According to LAK on r2SCAN geometries, an O atom (bonded to 2 Ga and 1 Zn; 3.44 Å from the defect) at an O vacancy (charge +2; the missing O was bonded to 2 In, 1 Ga and 1 Zn; nearest metals In at 2.3 Å, Zn at 2.5 Å, In at 3.0 Å, Ga at 3.3 Å and Ga at 3.4 Å) in non-crystalline InGaZnO4 formed by cooling at 270 kelvin per picosecond (remark: such values missed their lab check; a learned potential made the glass; includes a lasting rearrangement of the glass) has a ¹⁷O QCC (C_Q) of 3.65 MHz.